crystal & space group & system & theory & remark & result \\
\hline
amorphous oxide with a metal composition of In:Ga:Zn = 2:3:1 & - & O atom (bonded to 1 In and 2 Ga at 1.86 to 2.11 Å), sample 3, generated by quenching, no defect introduced & r2SCAN with semicore states & such values missed their lab check; a learned potential made the glass & quadrupole coupling C_Q of ¹⁷O 5.94 MHz \\
amorphous ternary oxide containing indium and gallium in a mole ratio of 3 to 1 & - & O atom (bonded to 1 In and 2 Ga; to 2 In and 2 Ga without the defect; 3.15 Å from the defect) at an O vacancy (charge +2; the missing O was bonded to 2 In and 1 Ga; nearest metals Ga at 2.1 Å, In at 2.5 Å, In at 2.7 Å, In at 3.1 Å and In at 3.2 Å) & HSE06 on r2SCAN geometries & such values missed their lab check; a learned potential made the glass & quadrupole coupling C_Q of ¹⁷O 4.32 MHz \\
amorphous ternary oxide containing indium and zinc in a mole ratio of 1 to 5 & - & In atom (bonded to 5 O and 1 H; to 6 O without the defect; 2.27 Å from the defect) at an O vacancy holding one H (charge -1; as H on metal; the missing O was bonded to 1 In and 3 Zn; nearest metals Zn at 1.9 Å, Zn at 2.0 Å, Zn at 2.1 Å, In at 2.6 Å and Zn at 3.1 Å) & HSE06 on r2SCAN geometries & such values missed their lab check, which had only other elements; a learned potential made the glass; metals trap two of the electrons, and in HSE06 such forms are almost never as stable as charge +1 & quadrupole coupling C_Q of ¹¹⁵In 233 MHz \\
amorphous ternary oxide containing indium and gallium in a mole ratio of 1 to 2 & - & Ga atom (with a share of the trapped electrons; neighbours O at 1.83, 1.84 and 1.92 Å; nearest metal In at 2.54 Å; 3.7 Å from the defect) at interstitial H (charge -1; as a hydroxyl; nearest metals Ga at 2.4 Å, Ga at 2.4 Å, Ga at 2.5 Å, In at 2.6 Å and Ga at 3.1 Å) & HSE06 on r2SCAN geometries & such values missed their lab check; a learned potential made the glass; metals trap two of the electrons, and in HSE06 such forms are almost never as stable as charge +1; includes a lasting rearrangement of the glass & quadrupole coupling C_Q of ⁷¹Ga -13.3 MHz; field-gradient asymmetry η 0.85 \\
amorphous oxide with a metal composition of In:Ga:Zn = 1:3:6 & - & Zn atom (bonded to 4 O; 3.45 Å from the defect) at an O vacancy holding one H (charge -1; as H on metal; the missing O was bonded to 1 Ga and 3 Zn; nearest metals Ga at 1.8 Å, Zn at 2.0 Å, Zn at 2.0 Å, Zn at 2.6 Å and In at 3.3 Å) & r²SCAN & not checked against measurements; a learned potential made the glass; it may ionize in a larger cell; metals trap two of the electrons, and in HSE06 such forms are almost never as stable as charge +1; without the cell's charged background, about 0.2 eV higher per unit of positive charge; with the core hole its sign may differ & initial-state Zn 1s binding-energy shift (relative to its element's mean in the defect-free film) -0.18 eV; initial-state Zn 1s binding-energy shift (relative to the same atom without the defect) 0.05 eV \\
Q³ α-cristobalite SiO$_2$(101) surface (4.9 SiOH nm⁻²) & - & band of the bend of OH bonded to Hf (one mode per cell) at the reacting site before the step Hf-O-H* + SiMe3(NMe2) → Hf-O-SiMe3* + HNMe2 (earlier: HfCl4 binds at O-H and loses Cl as HCl, then H2O replaces the grafted group's Cl with OH, releasing HCl (three times)), supercell cross-section 1.6 nm² & r2SCAN+rVV10 & not checked against measurements; less sure, as it couples to atoms that were held & infrared intensity (per cell, field normal to the surface) 16 km/mol \\
isolated neutral Re–Os diatomic system & - & state: lowest found, energy reference: free atoms & scalar-relativistic PBE0 & not checked against measurements; lacks spin-orbit coupling, which matters here & interaction energy (1.1 Å apart) 170.1 eV; interaction energy (1.2 Å apart) 101.5 eV; interaction energy (1.3 Å apart) 59.09 eV; interaction energy (1.4 Å apart) 33.11 eV; interaction energy (1.5 Å apart) 17.30 eV; interaction energy (1.6 Å apart) 7.825 eV \\
SiH$_3$N(CH$_3$)$_2$* → N(CH$_3$)$_2$* + SiH$_3$* on O-precovered, Si-terminated Mo$_3$Si(110) (16.3 O/nm²) & - & cell cross-section 1.35 nm^2 & RPBE//rev-vdW-DF2 & the barrier may be too high, as the path starts above the reactants' lowest state; the surface itself rearranges; counts from the reactant's rearranged layer; the top may be too high, as its layer is in a higher form than the reactant's; the search may have missed a lower arrangement of the layer; may include a further rebuilding of the surface; it binds differently on the clean surface & energy of the transition state less that on the clean surface, both relative to the gas 1.42 eV \\
reaction Ti(N(CH3)2)3Cp(g) + NH3(g) → TiN(s) + CpH(g) + HN(CH3)2(g) + 2 CH3NCH2(g) + 3/2 H2(g) & - & - & optB88-vdW//rev-vdW-DF2 & this method missed its lab check, putting depositions too far uphill & electronic reaction energy 1.81 eV; reaction free energy with each gas at 1 bar (200 °C) -1.12 eV; reaction free energy with each gas at 1 bar (300 °C) -1.63 eV; reaction free energy with each gas at 1 bar (400 °C) -2.13 eV \\
V_W on the Si–W-terminated C11b WSi$_2$(110) surface & - & unreconstructed & r2SCAN + transition-state theory with r2SCAN vibrations & this method missed its lab check on pure metals' adatoms; may not be converged with the cell's size; this ideal face wouldn't be stable in equilibrium & log10 of the defect's own diffusion coefficient in cm²/s at 300 °C (across [-110]) -23.4 \\
a free-standing (101) film of 5 cation layers cut from tetragonal (P42/nmc) Hf0.5Zr0.5O2 & - & indexed on a 3.6 × 3.6 × 5.2 Å cell, Hf and Zr in alternate planes, with 3 H2O taken up on each face per 45 Å² cell & one-shot HSE06 on r2SCAN+rVV10 orbitals and geometries & the same calculation in r2SCAN+rVV10 missed its lab check; it may have no barrier to the lower form; only metastable & surface energy (mean of both faces, relative to the crystal and free H2O at 0 K) -0.01 J/m² \\
hydroxyl-terminated β-Ga$_2$O$_3$(010), 5.8 terminal OH and 5.8 bridging OH per nm² & - & reaction OH* + MeOH → OMe* + H2O (surface group's replacement), periodic surface cell, 1.37 nm² & transition-state theory on HSE06-D3(BJ)//r2SCAN+rVV10 & not checked against measurements; the barrier may be largely the molecule's release from another site; the products lie above the transition state & log10 of the rate constant of crossing the barrier in s⁻¹ (from the adsorbed state, 300 °C) 7.7; log10 of the rate constant of crossing the barrier in s⁻¹ (from the adsorbed state, 400 °C) 8.4 \\
layer of atomic H on the ferromagnetic Ni(111) surface & - & H coverage of 14.7 atoms/nm² & RPBE on rescaled rev-vdW-DF2 geometries & the same calculation in rev-vdW-DF2 missed its lab check on pure metals & mean adsorption energy per H atom (H taken from gaseous ½ H2, negative if exothermic) -0.39 eV \\
amorphous InGaZnO4 (cooled at 270 K/ps) & - & O atom (neighbours Ga at 1.90 Å (which has 4 O), Zn at 1.97 Å (4 O), In at 2.24 Å (5 O), In at 2.28 Å (6 O)), defect-free, quenched sample 8, 1 eV broadening, energy scale calibrated to ZnO's measured peak & r2SCAN with half a core hole & not checked against measurements; a learned potential made the glass & peak cross-section of the O K-edge absorption (1st of 3 peaks) 1.34 Mb; peak cross-section of the O K-edge absorption (2nd of 3 peaks) 0.99 Mb; peak cross-section of the O K-edge absorption (3rd of 3 peaks) 0.77 Mb \\
TiSi & Pnma & substrate-free layer, 2.93 nm thick, parallel to the (100) plane, 36-atomic-layer slab, Ti-terminated on both sides, unrelaxed spacing of 0.86 Å to the subsurface Si layer, T = 300 K, transport along [010], projected onto atomic spheres & r²SCAN & - & share of the ballistic conductance (layer 1 from the top, Ti) 9.0 %; share of the ballistic conductance (layer 2 from the top, Si) 0.5 %; share of the ballistic conductance (layer 3 from the top, Si) 0.4 %; share of the ballistic conductance (layer 4 from the top, Ti) 5.4 %; share of the ballistic conductance (layer 5 from the top, Ti) 4.9 %; share of the ballistic conductance (layer 6 from the top, Si) 0.3 % \\
amorphous ternary oxide containing indium and zinc in a mole ratio of 2 to 1 & - & O atom (bonded to 2 In and 2 Zn; 3.44 Å from the defect) at an O vacancy holding one H (charge +1; as H on metal; the missing O was bonded to 3 In; nearest metals In at 2.1 Å, In at 2.2 Å, In at 2.5 Å, Zn at 3.1 Å and Zn at 3.1 Å) & r²SCAN & such values missed their lab check; a learned potential made the glass; the sign means little, as η is near 1 & quadrupole coupling C_Q of ¹⁷O 1.83 MHz; field-gradient asymmetry η 0.98 \\
N$_2$H$_4$* → 2 NH$_2$* step on Ir(211) bearing an adlayer of 9.1 NH/nm² & - & cell cross-section 1.09 nm^2 & harmonic transition-state theory on RPBE//rev-vdW-DF2 & the barrier may be too high, as the path starts above the reactants' lowest state; the saddle has no imaginary mode on a rigid slab; the layer rearranges into a higher form than its reference, and a lower one may exist; the barrier may be too low, as DFT didn't follow the whole path; any barrier to entering the layer is left out & log10 of the reaction probability per collision from the gas (300 °C, if the layer doesn't block it) -12.5 \\
amorphous oxide with a metal composition of In:Ga:Zn = 3:2:1 & - & In atom (bonded to 6 O; to 5 O without the defect; 2.99 Å from the defect) at an O vacancy (charge +2; the missing O was bonded to 4 In; nearest metals In at 2.2 Å, In at 2.4 Å, In at 2.5 Å, In at 2.5 Å and In at 3.0 Å) & LAK on r2SCAN geometries & such values missed their lab check, which had only other elements; a learned potential made the glass & quadrupole coupling C_Q of ¹¹⁵In 230 MHz \\
4H-SiC & - & (B$_{C}$–Mg$_{Si}$) defect complex, 4H polytype, charge 0, spin 1/2, on the hexagonal site of Si and the quasi-cubic site of C, about C1 symmetry, nucleus: Mg with 3 C at 2.05 to 2.15 Å and 1 B at 2.29 Å, part of the defect, 2.15 Å from the atom with the most spin & DD-PBE0 on HSE06 geometries & this charge is never the stable one; the isotropic part lacks core polarization & isotropic ²⁵Mg hyperfine coupling a 10.4 MHz; axial ²⁵Mg hyperfine coupling b (A∥ = a + 2b) -2.90 MHz \\
Si0.5Ge0.5(100)-(2×1), with one H on each dimer atom & - & etch step H2O2(g) → H2O (near the surface, with no covalent bond to it) + O (on a further Ge and its neighbour Ge), with the surface's Ge-Ge and Ge-Ge parted (the first reaction of H2O2 near the Ge-Ge back bond of (*Ge)(*Si)(*SiH)GeH), near the site: one Ge that starts bonded to Si at 2.38, Ge at 2.44, Ge at 2.44 and Ge at 2.46 Å, 1.22 nm² cell & RPBE//r2SCAN+rVV10 & not checked against measurements; one random arrangement of the alloy & adsorption energy before reaction (negative if bound) 0.13 eV; reaction energy (from the separated reactants to the product) -1.25 eV \\
gaseous CFClI & - & name: chlorofluoroiodomethyl radical & binary-encounter-Bethe (BEB) theory on G0W0 levels//ωB97X-D3(BJ) & not checked against measurements & total electron-impact ionization cross section at 70 eV 11.1 Å²; total electron-impact ionization cross section at 100 eV 10.7 Å²; total electron-impact ionization cross section at 200 eV 8.44 Å²; total electron-impact ionization cross section at 500 eV 4.93 Å²; total electron-impact ionization cross section at 1000 eV 2.99 Å² \\
amorphous ternary oxide containing indium and gallium in a mole ratio of 1 to 1 & - & O atom (neighbours Ga at 1.89 Å (which has 5 O), Ga at 1.89 Å (5 O), In at 2.17 Å (6 O)), sample 8, generated by quenching, no defect introduced, smeared by 1 eV, energy axis anchored to the peak position measured for ZnO & LAK with a full core hole on r2SCAN geometries & such values missed their lab check; a learned potential made the glass & onset of the O K-edge absorption (where the cross-section reaches 0.25 Mb) 531.77 eV; centroid of the O K-edge absorption (over 528 to 548 eV) 538.91 eV; peak energy of the O K-edge absorption (1st of 3 peaks) 533.4 eV; peak energy of the O K-edge absorption (2nd of 3 peaks) 536.9 eV; peak energy of the O K-edge absorption (3rd of 3 peaks) 541.3 eV \\
hydrogen-doped Ga$_2$O$_3$ in the α (R-3c) phase (H on 2.08% of O sites, 1.3×10²¹ H atoms per cm³) & - & periodically repeated neutral dopants, lattice constants fixed at the undoped r2SCAN values, no SOC & LAK on r2SCAN geometries & not checked against measurements & dopant scattering potential for electrons (rms matrix element times cell volume, between states 0.70 Å⁻¹ apart and 1.31 eV from the band edge) 150 eV Å³ \\
amorphous oxide with a metal composition of In:Ga:Zn = 4:1:1 & - & In atom (bonded to 6 O; 3.80 Å from the defect) at an O vacancy (charge 0; the missing O was bonded to 2 In, 1 Ga and 1 Zn; nearest metals Zn at 1.7 Å, Ga at 1.7 Å, In at 2.4 Å, In at 2.4 Å and Ga at 3.3 Å) & r²SCAN & such values missed their lab check, which had only other elements; a learned potential made the glass & quadrupole coupling C_Q of ¹¹⁵In -183 MHz; field-gradient asymmetry η 0.07 \\